First-principles data

We ran r2SCAN meta-GGA on Ta₁₂CsGe₃C₆Cl₆ (P-62m, hexagonal) and found that its mean atomic volume is 17.5 Å3/atom.
When U₂NaN₃ (P6₃/mmc, hexagonal) is calculated with r2SCAN meta-GGA, the formation energy from the elements is -1.26 eV per atom.
We ran HSE06 hybrid DFT on NbHf₆GdO₁₆ (P1, triclinic) and found that its computed band-gap energy is 4.60 eV.
We ran r²SCAN+rVV10 on Bi₂OF₄ (C2/c, monoclinic) and found that its formation energy from the elements is -2.40 eV per atom.